Calculated properties

compound  symmetry  method  result
TaNb12Pd3  Pmmm  DFT-r2SCAN  450 nm reflectance 64 %; 550 nm reflectance 66 %; 633 nm reflectance 67 %; 650 nm reflectance 67 %
CaSc3Ga4  P4/mmm  DFT-r2SCAN  number of electrons in occupied 3d states per Sc atom 1.9; occupied Sc 3d band center relative to the Fermi level -1.85 eV; number of electrons in occupied 4s states per Ga atom 1.3; occupied Ga 4s band center relative to the Fermi level -6.48 eV; number of electrons in occupied 4p states per Ga atom 2.5; occupied Ga 4p band center relative to the Fermi level -2.37 eV
monoclinic ZnRu3La3  P2_1/m  DFT-r2SCAN  density of states at the Fermi level 0.60 per eV per atom
rhombohedral Nb6ZrCl18  R-3  r2SCAN+rVV10  distance between the nearest niobium and chlorine atoms 2.45 angstrom; distance between the nearest zirconium and chlorine atoms 2.48 angstrom
triclinic GdSeO3F  P-1  DFT-r2SCAN  magnetic polarization J 0.80 T
trigonal CeLi2As2  P-3m1  DFT-r2SCAN  hull distance 12 meV/atom; cohesive energy per atom 3.72 eV per atom; D_calc 4.68 g/cc
ScMgAg2  P4/mmm  DFT-r2SCAN  Sc 3d projected DOS at the Fermi level (states/eV per Sc atom) 1.12; Ag 4d projected DOS at the Fermi level (states/eV per Ag atom) 0.055
rhombohedral Au2PtPdBa6  R3  DFT-r2SCAN  shear modulus μ 9.7 GPa; E-modulus 25.6 GPa; Poisson's ratio σ 0.32; D_calc 6.04 g/cc; incompressibility K 23.6 GPa; A^U 0.19